DFT-HSE06 gives the (001) surface of TaNb2W8 (space group C2/m) (6.9 Å film) (remark: doubtful: it includes the strain energy of another functional's geometry) a surface energy γ of 3.84 J/m².

r²SCAN+SOC gives a (1 0 0)-oriented surface of AgAl3 (space group P4/nmm) (12.9 Å film) (remark: doubtful: it includes the strain energy of another functional's geometry) a surface energy γ of 0.98 J/m².

DFT-PBEsol gives a (0001)-oriented surface of ScAl2Si2 (space group P-3m1) (12.3 Å film) a surface energy γ of 1.08 J/m².

DFT-r2SCAN predicts that a (1 0 0)-oriented surface of BaMg2Si2 (space group I4/mmm) (6.9 Å film) has a surface energy γ of 1.01 J/m².

DFT-r2SCAN gives a (1 1 0)-oriented surface of Ti5MnRh4 (space group P4/mmm) (4.2 Å film) a surface energy γ of 2.16 J/m².

HSEsol predicts that a (1 1 0)-oriented surface of CaSiN2 (space group I-42d) (3.7 Å film) (remark: doubtful: it includes the strain energy of another functional's geometry) has a surface energy γ of 1.69 J/m².

HSE12 gives a (1 1 0)-oriented surface of WPd4Au (space group Pmmm) (9.1 Å film) (remark: doubtful: it includes the strain energy of another functional's geometry) a surface energy γ of 1.44 J/m².

DFT-HSE06 gives a (1 1 0)-oriented surface of Ta5Ru3 (space group P4/mmm) (11.2 Å film) (remark: doubtful: it includes the strain energy of another functional's geometry) a surface energy γ of 2.52 J/m².

r²SCAN+D3(BJ) gives a (0 0 1)-oriented surface of Au6Sn2Bi (space group C2/c) (7.0 Å film) (remark: doubtful: it includes the strain energy of another functional's geometry) a surface energy γ of 0.69 J/m².

DFT-r2SCAN gives the (001) surface of CoNiInSb (space group P21) (15.3 Å film) a surface energy γ of 0.50 J/m².

r²SCAN+rVV10 predicts that a (10-11)-oriented surface of Sc4S (space group R-3m) (8.8 Å film) (remark: doubtful: the cells may differ in a second way, such as a distortion that only some of them made, so their differences needn't come from the stated change) has a surface energy γ of 1.11 J/m².

PET-OMat-S (machine-learned potential) predicts that a (0 1 0)-oriented surface of La6RuTe5 (space group C2/m) (13.4 Å film) has a surface energy γ of 0.47 J/m².